DFT results

[PBEsol+DMFT] alpha-FeSi₂: largest paramagnetic-state d-shell local moment at long times = 0.190 μB, largest instantaneous d-electron local moment = 1.573 μB
[PBEsol+DMFT] Mn₈V₃FeAl₄ [Pm3̄m]: largest paramagnetic-state d-shell local moment at long times = 1.956 μB, largest instantaneous d-electron local moment = 2.372 μB